First-principles data

Calculations on TiWB2 (Amm2) with r2SCAN, with independent particles yield a film extinction coefficient at 193 nm of 2.28, a thin-film refractive index (n) at λ = 193 nm of 2.00 and a thickness needed to block 193 nm light to OD 3 of 46 nm.

Calculations on Al3Ti4Ta2NbO20 (Pnc2) with r2SCAN with the gap of HSE06, with independent particles yield a film extinction coefficient at 193 nm of 1.29 and a thin-film refractive index (n) at λ = 193 nm of 2.34.

Calculations on Zn<sub>2</sub>Pt<sub>4</sub>TaTi (#123) with r2SCAN, with independent particles yield a film extinction coefficient at 193 nm of 2.14, a thin-film refractive index (n) at λ = 193 nm of 1.65 and a thickness needed to block 193 nm light to OD 3 of 50 nm.

With r2SCAN with the gap of HSE06, with independent particles, we obtain for Ag2MgTe2 (R-3m) a film extinction coefficient at 193 nm of 2.41 and a thin-film refractive index (n) at λ = 193 nm of 1.73.

Calculations on TiBiSbO<sub>6</sub> (#149) with r2SCAN+rVV10 with the gap of HSE06, with independent particles yield a film extinction coefficient at 193 nm of 1.20 and a thin-film refractive index (n) at λ = 193 nm of 2.43.

With r2SCAN with the gap of HSE06, with independent particles, we obtain for indium monobromide (InBr) (#63) a film extinction coefficient at 193 nm of 1.63 and a thin-film refractive index (n) at λ = 193 nm of 1.24.

With r2SCAN+U with the gap of HSE06, with independent particles, we obtain for NiTa2O6 (P42/mnm) a film extinction coefficient at 193 nm of 1.39 and a thin-film refractive index (n) at λ = 193 nm of 2.39.

Calculations on LaSiO (Cmcm) with r2SCAN, with independent particles yield a film extinction coefficient at 193 nm of 1.67, a thin-film refractive index (n) at λ = 193 nm of 1.79 and a thickness needed to block 193 nm light to OD 3 of 64 nm.

Calculations on La6BiS7 (R3) with r2SCAN, with independent particles yield a film extinction coefficient at 193 nm of 2.06, a thin-film refractive index (n) at λ = 193 nm of 2.06 and a thickness needed to block 193 nm light to OD 3 of 51 nm.

Calculations on WTaB<sub>2</sub> (#109) with r2SCAN, with independent particles yield a film extinction coefficient at 193 nm of 2.38, a thin-film refractive index (n) at λ = 193 nm of 2.14 and a thickness needed to block 193 nm light to OD 3 of 44 nm.

Calculations on monoclinic aluminium niobate (#12) with r2SCAN with the gap of HSE06, with independent particles yield a film extinction coefficient at 193 nm of 0.88 and a thin-film refractive index (n) at λ = 193 nm of 2.77.

With r2SCAN, with independent particles, we obtain for Au<sub>6</sub>Pt<sub>2</sub>Pd<sub>19</sub>O<sub>30</sub> (#71) a film extinction coefficient at 193 nm of 1.53 and a thin-film refractive index (n) at λ = 193 nm of 2.01.

Calculations on TaAlPb<sub>2</sub>O<sub>6</sub> (#225) with r2SCAN with the gap of HSE06, with independent particles yield a film extinction coefficient at 193 nm of 1.94 and a thin-film refractive index (n) at λ = 193 nm of 2.67.

With r2SCAN, with independent particles, we obtain for NiCo<sub>3</sub>Si<sub>8</sub> (#221) a film extinction coefficient at 193 nm of 2.82, a thin-film refractive index (n) at λ = 193 nm of 2.46 and a thickness needed to block 193 nm light to OD 3 of 36 nm.

Calculations on ZnMgSrN<sub>2</sub> (#12) with r2SCAN with the gap of HSE06, with independent particles yield a film extinction coefficient at 193 nm of 1.51 and a thin-film refractive index (n) at λ = 193 nm of 1.85.

With r2SCAN with the gap of HSE06, with independent particles, we obtain for Ca<sub>5</sub>Ge<sub>2</sub>N<sub>6</sub> (#12) a film extinction coefficient at 193 nm of 1.18 and a thin-film refractive index (n) at λ = 193 nm of 2.35.

With r2SCAN, with independent particles, we obtain for zinc-blende SnGe a film extinction coefficient at 193 nm of 2.26 and a thin-film refractive index (n) at λ = 193 nm of 0.71.

Calculations on cubic boron monophosphide with r2SCAN with the gap of HSE06, with independent particles yield a film extinction coefficient at 193 nm of 1.44 and a thin-film refractive index (n) at λ = 193 nm of 4.91.

With r2SCAN, with independent particles, we obtain for CaYZn4 (Immm) a film extinction coefficient at 193 nm of 1.80 and a thin-film refractive index (n) at λ = 193 nm of 1.05.

With r2SCAN+rVV10 with the gap of HSE06, with independent particles, we obtain for TaSb<sub>3</sub>O<sub>8</sub> (#2) a film extinction coefficient at 193 nm of 1.28 and a thin-film refractive index (n) at λ = 193 nm of 2.64.

Calculations on Au<sub>2</sub>MgO<sub>4</sub> (#15) with r2SCAN with the gap of HSE06, with independent particles yield a film extinction coefficient at 193 nm of 1.41 and a thin-film refractive index (n) at λ = 193 nm of 2.05.

Calculations on Ga<sub>3</sub>In<sub>3</sub>TeSe<sub>5</sub>Cl<sub>6</sub> (#1) with r2SCAN with the gap of HSE06, with independent particles yield a film extinction coefficient at 193 nm of 1.17 and a thin-film refractive index (n) at λ = 193 nm of 2.27.

With r2SCAN with the gap of HSE06, with independent particles, we obtain for TaDyON<sub>2</sub> (#33) a film extinction coefficient at 193 nm of 1.49 and a thin-film refractive index (n) at λ = 193 nm of 2.42.

Calculations on RuSi3 (P63/mmc) with r2SCAN, with independent particles yield a film extinction coefficient at 193 nm of 3.66, a thin-film refractive index (n) at λ = 193 nm of 1.51 and a thickness needed to block 193 nm light to OD 3 of 29 nm.

Calculations on silver tantalate (AgTaO<sub>3</sub>) (#167) with r2SCAN+rVV10 with the gap of HSE06, with independent particles yield a film extinction coefficient at 193 nm of 1.19 and a thin-film refractive index (n) at λ = 193 nm of 2.41.

Calculations on CuHfSi (#62) with r2SCAN, with independent particles yield a film extinction coefficient at 193 nm of 2.34, a thin-film refractive index (n) at λ = 193 nm of 1.98 and a thickness needed to block 193 nm light to OD 3 of 45 nm.

With r2SCAN, with independent particles, we obtain for TiIr2Zn (Fm-3m) a film extinction coefficient at 193 nm of 2.39, a thin-film refractive index (n) at λ = 193 nm of 1.26 and a thickness needed to block 193 nm light to OD 3 of 46 nm.

With r2SCAN with the gap of HSE06, with independent particles, we obtain for bismuth(III) telluride (Bi<sub>2</sub>Te<sub>3</sub>) (#166) a film extinction coefficient at 193 nm of 1.01 and a thin-film refractive index (n) at λ = 193 nm of 1.30.

Calculations on CaGdTiTaO7 (Imma) with r2SCAN with the gap of HSE06, with independent particles yield a film extinction coefficient at 193 nm of 0.99 and a thin-film refractive index (n) at λ = 193 nm of 2.32.

With r2SCAN, with independent particles, we obtain for RuReB<sub>4</sub> (#51) a film extinction coefficient at 193 nm of 2.34, a thin-film refractive index (n) at λ = 193 nm of 2.16 and a thickness needed to block 193 nm light to OD 3 of 45 nm.

Calculations on AlCo<sub>2</sub>Si<sub>2</sub> (#156) with r2SCAN, with independent particles yield a film extinction coefficient at 193 nm of 2.57, a thin-film refractive index (n) at λ = 193 nm of 2.40 and a thickness needed to block 193 nm light to OD 3 of 40 nm.

Calculations on Nb<sub>3</sub>La<sub>3</sub>Sr<sub>2</sub>O<sub>14</sub> (#5) with r2SCAN with the gap of HSE06, with independent particles yield a film extinction coefficient at 193 nm of 1.13 and a thin-film refractive index (n) at λ = 193 nm of 2.17.